Calculated properties

| formula | system | theory | remark | quadrupole coupling C_Q of ¹¹⁵In [MHz] |
|---|---|---|---|---|
| amorphous InGaZnO4 of low density (4.75 g/cm³) | In atom (bonded to 4 O at 2.00 to 2.12 Å), defect-free, quenched sample 6 | r2SCAN with semicore states | such values missed their lab check, which had only other elements; a learned potential made the glass | -269 |